Simulation summary

When Pb2LaTaO6 (R-3) is calculated with MACE-MPA-0 (machine-learned potential) (remark: without LO-TO splitting), the highest-frequency Γ mode without LO–TO splitting is 714 cm⁻¹.

We ran N12 on ZnInPTe (R3m) (remark: without LO-TO splitting) and found that its highest-frequency Γ mode without LO–TO splitting is 321 cm⁻¹.

When ZrPo (P63/mmc) is calculated with LDA (remark: without LO-TO splitting), the highest-frequency Γ mode without LO–TO splitting is 175 cm⁻¹.

We ran MACE-MPA-0+D3(BJ) (machine-learned potential) on YCr₂AlO₆ (R3) (remark: without LO-TO splitting) and found that its highest-frequency Γ mode without LO–TO splitting is 734 cm⁻¹.

When Ni₂CuSn (P4/mmm) is calculated with PET-OMat-S (machine-learned potential) (remark: without LO-TO splitting), the highest-frequency Γ mode without LO–TO splitting is 234 cm⁻¹.

When Ba₂CaNAs (P4/mmm) is calculated with PET-OMat-S (machine-learned potential) (remark: without LO-TO splitting), the highest-frequency Γ mode without LO–TO splitting is 219 cm⁻¹.

When Ca₃BiClBr₂ (P4/mmm) is calculated with SevenNet-0+D3(BJ) (machine-learned potential) (remark: without LO-TO splitting), the highest-frequency Γ mode without LO–TO splitting is 211 cm⁻¹.

When Zn₃S₂Se (P6₃mc) (at 4 GPa) is calculated with GGA-PBEsol (remark: without LO-TO splitting), the highest-frequency Γ mode without LO–TO splitting is 358 cm⁻¹.

When La₃RuIn (Fmmm) is calculated with PET-OMat-S (machine-learned potential) (remark: without LO-TO splitting), the highest-frequency Γ mode without LO–TO splitting is 154 cm⁻¹.

When Al₉Tl₃N₂ (P3̄m1) is calculated with HSE06 (remark: without LO-TO splitting), the highest-frequency Γ mode without LO–TO splitting is 848 cm⁻¹.

When CsNa₂BiSe₄ (I4̄2m) is calculated with PET-OMat-S (machine-learned potential) (remark: without LO-TO splitting), the highest-frequency Γ mode without LO–TO splitting is 197 cm⁻¹.

When Cu4Cd2SiGeS8 (Amm2) is calculated with SevenNet-l3i5 (machine-learned potential) (remark: without LO-TO splitting), the highest-frequency Γ mode without LO–TO splitting is 480 cm⁻¹.

We ran GGA-PBEsol on NbAuAl (P63/mmc) (remark: without LO-TO splitting) and found that its highest-frequency Γ mode without LO–TO splitting is 332 cm⁻¹.

We ran r²SCAN on Ti₂CoCu (I4/mmm) (remark: doubtful; without LO-TO splitting) and found that its highest-frequency Γ mode without LO–TO splitting is 280 cm⁻¹.

We ran SevenNet-l3i5 (machine-learned potential) on Au₂Ag₃ (R3̄m) (remark: without LO-TO splitting) and found that its highest-frequency Γ mode without LO–TO splitting is 144 cm⁻¹.

We ran GGA-PBEsol on Sb2InSn (P4/mmm) (remark: without LO-TO splitting) and found that its highest-frequency Γ mode without LO–TO splitting is 129 cm⁻¹.